Within r2SCAN+rVV10, amorphous Hf-doped Al2O3 (5 cation % Hf) (remark: a learned potential made the glass) is found to have a density of 3.628 g/cm³, a Young's modulus of 170.985 GPa, a mean coordination of the cations of 4.717, a mean bond length of 1.831 Å and a formation energy of -3.255 eV/atom.

amorphous antimony-tellurium-selenium-sulfur (24 at.% Sb, 26 at.% Te, 22 at.% Se and 28 at.% S) was studied in r2SCAN+rVV10 (remark: a learned potential made the glass; this method failed its lab check; its conductivities tend to be low), where its Allen-Feldman thermal conductivity (600 K) equals 0.158 W/(m K).